First-principles data

Cd₅(SH)S₄Cl (010) surface (space group Pmn2₁) by DD-RSH-CAM, as a correction to r2SCAN+rVV10 → DD-RSH-CAM ionization potential 8.62 eV, depth of the DD-RSH-CAM conduction band minimum below the vacuum level 5.52 eV
Ti₂CO (space group P4/mmm) by r²SCAN → modulus of elasticity in shear 174 GPa, Young modulus 426 GPa
Zr₁₅C₁₃O₄ (space group P-3m1) by r²SCAN → mass density 6.28 g cm⁻³, energy relative to competing phases 70 meV per atom, cohesive energy (E_coh) 7.56 eV/atom, D(EF) 0.09 per eV per atom
Y₃Os₃Ga₈ (space group Pm-3m) by r²SCAN → volume per atom 19 Å3/atom
Mg3Nb6O11 (space group P-3m1), (02-21) surface by r²SCAN (remark: may be polar) → E_surf 1.9 J/m2
boron monosulfide (BS) (space group C2/m) by rev-vdW-DF2 → formation enthalpy -0.5 eV/atom
Al₂Si₂Te₇ (space group C2) by r²SCAN → net spin moment 0.0 μB/atom
Co₅Ni₄Al₁₁ (space group R-3m) by r²SCAN → volume per atom 12 Å3/atom
YFe₁₁Si (space group Imm2) by GGA-PBEsol → volume per atom 12 Å3/atom
AgZnAuSiS₄ (space group I-4) by r2SCAN+rVV10 → volume per atom 20 Å3/atom
Th₂SnO₅ (space group P2₁/m) by HSE → calculated minimum direct energy gap 2.70 eV
HgZn₂Si₃As₆ (310) surface (space group I2₁2₁2₁) by r²SCAN → E_surf 0.7 J/m2
Sr₂SnSe₃ (space group P-3m1) by r²SCAN → calculated bandgap 1.7 eV
ReOsGaSi₂ (space group I4mm) by r²SCAN → mass density 12.47 g cm⁻³, cohesive energy (E_coh) 5.87 eV/atom, D(EF) 0.059 per eV per atom
Si₂₅C₂₃ (10-11) surface (space group P3m1) by r²SCAN (remark: may be polar) → E_surf 2.8 J/m2
Ni₂Cu₄InSb (112) surface (space group P-4m2) by r²SCAN (remark: on (112), next to Ni) → energy of the H₂ dissociation transition state with the r2SCAN functional -0.20 eV